According to r2SCAN-L, a Si atom occupying an Al lattice site (Si(Al)) (next to 6 Al, 3 Mo and 3 Nb) in niobium molybdenum aluminum carbide (NbMo3Al2C2) (P3m1, #156) (1 out of 8) has a near-Fermi-level density of states (DOS, window half-width ≈ 0.4 eV) of 0.555 states/eV per atom.